First-principles data

formula & system & method & remark & result \\
\hline
interstitial F in amorphous In-Ga-Zn oxide (In:Ga:Zn = 2:1:2) & mean over sites, Fermi level at the conduction band minimum, against ½F2 & HSE06 & a learned potential made the glass; not checked against measurements & defect formation energy E^f[X^q] for q = -1 -2.87 eV \\
MoO(HCl)(NH2)Cl adsorbed on Mo/N-terminated β-Mo2N(001) & - & RPBE//rev-vdW-DF2 & the same calculation in rev-vdW-DF2 missed its lab check; some starts fell apart, so it may be short-lived & formation energy referenced to solid Mo and gas-phase HCl, NH₃, H₂O and H₂ -2.10 eV \\
SiH₃SiH₂SiH₂ on Si-terminated CoSi₂(111) with 6.3 preadsorbed CH₂CHCH₂ per nm² & 1.12 nm² cell & r2SCAN+rVV10//rev-vdW-DF2 & the same calculation in rev-vdW-DF2 missed its lab check on clean surfaces; the surface itself rearranges; the layer rearranges into a higher form than its reference, and a lower one may exist; an adsorbed state may be short-lived; the search may have missed a lower arrangement of the layer & formation energy (reference species: SiH₄(g), H₂(g)) 0.94 eV \\
interstitial H near the interface of Al2O3 on As-terminated In0.5Ga0.5As(001) & 0.3 Å into the amorphous Al2O3 from interface 2, the lower As-terminated (001) face of In0.5Ga0.5As against Al2O3, bonded to 1 O at charge +1, bonded to 2 Al at charge -1, Fermi level at the VBM of In0.5Ga0.5As, against H2 molecules & HISS & one site in one model; includes a wider rearrangement of the stack; the H stays a proton, with its electrons on the stack's own atoms; not checked against measurements & E^f (q = 0) 0.89 eV \\
CHCHCC adsorbed on Al-terminated Al3Ti(110) & - & optB88-vdW//rev-vdW-DF2 & the same calculation in rev-vdW-DF2 missed its lab check & formation energy (reference species: CH₄(g), H₂(g)) 5.20 eV \\
interstitial O in a non-crystalline In-Ga-Zn mixed oxide (In:Ga:Zn = 1:2:1 by moles of metal) & at a site where it rests at charge 0 as a peroxide ion, with O bonded to Ga at 1.97 Å, Zn at 2.06 Å, and O bonded to In at 2.15 Å, In at 2.16 Å, Fermi level at the conduction band minimum, against ½O2 & HSE06 (relaxed in HSE06) & a learned potential made the glass; not checked against measurements, and a related check on crystals missed; one site in one model & defect formation energy E^f[X^q] for q = 0 0.69 eV; defect formation energy E^f[X^q] for q = -1 0.55 eV; defect formation energy E^f[X^q] for q = -2 -1.00 eV \\
CH₃CNCH₂/NiSi(111) with mixed Ni/Si termination & - & r2SCAN+rVV10//rev-vdW-DF2 & the same calculation in rev-vdW-DF2 missed its lab check & formation energy relative to CH₄(g), NH₃(g) and H₂(g) 2.75 eV \\
BOC(CH₃)(CHC(CH₃)(O)) adsorbed on the Rh(211) surface & - & rev-vdW-DF2 & this method missed its lab check & reaction energy of formation from gaseous BH₃, H₂O, CH₄ and H₂ 1.00 eV \\
molecule of O₂ occupying an interstice in an amorphous oxide of In and Ga in the atomic ratio 3:1 & at a site beside a void where it rests at charge 0 as a triplet O2 molecule, with O bonded to In at 2.64 Å, and O bonded to In at 2.51 Å, In at 2.51 Å, Fermi level at the conduction band minimum, against O2 gas & DD-PBE0 & a learned potential made the glass; not checked against measurements, and a related check on crystals missed; without dispersion; one site in one model; includes a lasting rearrangement of the glass & defect formation energy E^f[X^q] for q = -1 0.00 eV; defect formation energy E^f[X^q] for q = -2 -0.60 eV \\
interstitial O in amorphous In-Ga oxide (In:Ga = 1:2) & at a site where it rests at charge 0 as a peroxide ion, with O bonded to Ga at 1.95 Å, In at 2.25 Å, and O bonded to Ga at 1.97 Å, In at 2.30 Å, Fermi level at the conduction band minimum, against ½O2 & r2SCAN & a learned potential made the glass; not checked against measurements, and a related check on crystals missed; a single hole may be bound too weakly; one site in one model; includes a lasting rearrangement of the glass; a lower form of another sort isn't counted & defect formation energy E^f[X^q] for q = -1 0.03 eV \\
SiHI₂ on the Si-terminated C49-TiSi₂(021) surface (a < c < b) & - & r2SCAN+rVV10//rev-vdW-DF2 & the same calculation in rev-vdW-DF2 missed its lab check; the surface itself rearranges; some starts fell apart, so it may be short-lived & formation energy relative to HI(g), SiH₄(g) and H₂(g) -2.74 eV \\
Al(CH₃)₂ adsorbate on a NiAl(110) slab with Al/Ni termination and 3.7 preadsorbed C5H5 per nm² & 1.64 nm² cell & r2SCAN+rVV10//rev-vdW-DF2 & the same calculation in rev-vdW-DF2 missed its lab check on clean surfaces; an adsorbed state may be short-lived & formation energy, ΔE_form, using solid Al, CH₄ gas and H₂ gas as references 1.00 eV \\